Sc3Ir2Cu (space group Cmmm), (100) surface, 9.1 Å film | DFT (r2SCAN) | mean density of states in a window of roughly ±0.2 eV centred on E_F 0.546 states/eV per atom
ordered In0.5Al0.5As0.5Sb0.5 (space group Pmmn, #59), (100) surface, 12.5 Å thick film | DFT (PBEsol) (remark: doubtful) | mean density of states in a window of roughly ±0.2 eV centred on E_F 0.346 states/eV per atom
La4GeSb, (001) film, roughly 9 angstroms thick, using the ordered phase's crystallographic axes | DFT (LDA) | mean density of states in a window of roughly ±0.2 eV centred on E_F 1.339 states/eV per atom
BaRuIrAs2, (100) film, around 8 Å in thickness | DFT (LDA) | mean density of states in a window of roughly ±0.2 eV centred on E_F 0.645 states/eV per atom
FeRh4 (space group I4/mmm, #139), (101) surface, 7.9 Å thick film | BEEF-vdW (remark: not the ground state) | mean density of states in a window of roughly ±0.2 eV centred on E_F 1.600 states/eV per atom | near-E_F spin polarization -0.01 % | maximum spin magnetic moment on a single atom 2.985 μ_B
CaRuGa2 (space group Pnma, #62), (100) surface, 7.3 Å thick film | DFT (r2SCAN) | mean density of states in a window of roughly ±0.2 eV centred on E_F 0.483 states/eV per atom
ScCo4Sb2 (space group P4_2/mnm, #136), (100) surface, 3.6 Å thick film | DFT (r2SCAN) | mean density of states in a window of roughly ±0.2 eV centred on E_F 0.599 states/eV per atom | near-E_F spin polarization -22.92 % | maximum spin magnetic moment on a single atom 2.073 μ_B
Pt4Pd3Sb (space group I4/mmm), (100) surface, 4.0 Å film | DFT (PBEsol) | mean density of states in a window of roughly ±0.2 eV centred on E_F 1.374 states/eV per atom
Fe6Ga2Al (space group C2/m, #12), (100) surface, 7.9 Å thick film | hybrid DFT (HSE06) (remark: doubtful: the cells may differ in a second way, such as a distortion that only some of them made, so their differences needn't come from the stated change) | mean density of states in a window of roughly ±0.2 eV centred on E_F 0.302 states/eV per atom | near-E_F spin polarization -16.13 %
ScZr2Ni2 (space group P4/mbm, #127), (100) surface, 14.5 Å thick film | MS0 | mean density of states in a window of roughly ±0.2 eV centred on E_F 0.918 states/eV per atom
V4N3, (100) film, around 8 Å in thickness | BEEF-vdW | mean density of states in a window of roughly ±0.2 eV centred on E_F 0.793 states/eV per atom
Pd6Au5Ag (space group P2/m, #10), (001) surface, 13.7 Å thick film | DFT (r2SCAN) | mean density of states in a window of roughly ±0.2 eV centred on E_F 0.636 states/eV per atom
Rh3Pt (space group I4/mmm), (100) surface, 3.8 Å film | BEEF-vdW | mean density of states in a window of roughly ±0.2 eV centred on E_F 2.213 states/eV per atom
MnRhCoZn (space group F-43m, #216), (110) surface, 8.2 Å thick film | GAM | mean density of states in a window of roughly ±0.2 eV centred on E_F 1.138 states/eV per atom | near-E_F spin polarization -58.50 % | maximum spin magnetic moment on a single atom 3.910 μ_B
TaNi3 (space group P63/mmc), (10-10) surface, 8.8 Å film | hybrid DFT (HSE06) | mean density of states in a window of roughly ±0.2 eV centred on E_F 0.277 states/eV per atom
TiW2AgAl5 (space group Fmm2, #42), (010) surface, 6.7 Å thick film | DFT (PBEsol) | mean density of states in a window of roughly ±0.2 eV centred on E_F 0.845 states/eV per atom
Sc2Ni2Si (space group C2/c, #15) | DFT (r2SCAN) | mean density of states in a window of roughly ±0.2 eV centred on E_F 0.594 states/eV per atom
LaSc2Ga4 (space group Immm), (100) surface, 8.1 Å film | SG4 | mean density of states in a window of roughly ±0.2 eV centred on E_F 0.968 states/eV per atom
MgYPt2, (110) film, about 7 Å thick | BEEF-vdW (remark: doubtful) | mean density of states in a window of roughly ±0.2 eV centred on E_F 0.334 states/eV per atom
LaIrAs2 (space group R-3m), (11-20) surface, 10.2 Å film | optB88-vdW | mean density of states in a window of roughly ±0.2 eV centred on E_F 0.502 states/eV per atom
Ti3Se (space group I-4, #82), (110) surface, 14.2 Å thick film | BEEF-vdW | mean density of states in a window of roughly ±0.2 eV centred on E_F 1.062 states/eV per atom
In3Se (space group R-3m, #166), (10-10) surface, 5.7 Å thick film | DFT (r2SCAN) | mean density of states in a window of roughly ±0.2 eV centred on E_F 0.299 states/eV per atom
LuCd, (110) film, thickness ~13 Å, In replacing the outermost Cd atoms | hybrid DFT (HSE06) | mean density of states in a window of roughly ±0.2 eV centred on E_F 0.628 states/eV per atom
Hf2TaS5Te (space group Cm, #8), sheet, 2-layer slab | rVV10 | mean density of states in a window of roughly ±0.2 eV centred on E_F 0.368 states/eV per atom